Crystal	Symmetry	System	Theory	Result
Y2C (yttrium hypocarbide)	-	(11-20)-cut slab, ca. 7 Å thick, outermost yttrium exchanged for scandium	PBEsol	density of electronic states g(E) within roughly 0.2 eV on either side of the Fermi level 1.052 states/eV per atom
PrCoGe	P4/nmm	-	PBEsol	density of electronic states g(E) within roughly 0.2 eV on either side of the Fermi level 2.408 states/eV per atom; maximum spin magnetic moment on a single atom 1.959 μB